First-principles data

W in Im-3m, interstitial He, in the lowest form on its migration path
functional: DFT-PBEsol
remark: this method missed its lab check
relaxation volume: 5.2 Å³

bare, unpassivated (001) surface of the C54 polymorph of TiSi$_{2}$, Si atom (bonded to 2 H and 2 I) of intact adsorbed SiH2I2, θ = 0.64 nm⁻²
functional: r²SCAN on r²SCAN+rVV10 geometries
remark: the thin slab distorts; the surface is metastable, as it has a lower form; at best metastable, as a reacted form is lower
Bader charge of Si (ground state): 2.13 e
Bader charge of Si (with the core hole, counting its charge): 0.82 e
adsorbate's gain of Bader electrons with the core hole (which overstates the charge transfer): 1.14